Simulation summary

| crystal | symmetry | system | theory | CBM depth below vacuum [eV] |
|---|---|---|---|---|
| orthorhombic AuKSe(010) surface | No. 63 | 12.2 Å film | HSEsol | 2.18 |